Simulation summary

crystal, system, theory, remark, apparent barrier (transition state vs. separated reactants) [eV], ΔE‡ (from the adsorbed state) [eV], "reaction energy before product desorption, relative to the separated reactants [eV]", "overall reaction energy, separated reactants to separated products [eV]"
amorphous Al2O3 with 7.2×10¹⁴ OH/cm², "reaction [C2H5S]* + Mo(CO)6 → [C2H5S]Mo(CO)5* + CO at a full inhibitor layer of ethanethiol (bound by EtSH + OH* → C2H5S* + H2O; 4.5 per nm²), 1.11 nm² periodic slab model", optB88-vdW//r2SCAN+rVV10, not checked against measurements; one patch of a glass that a learned potential made; the slab has a lower form, 0.57, 1.18, 0.18, 0.20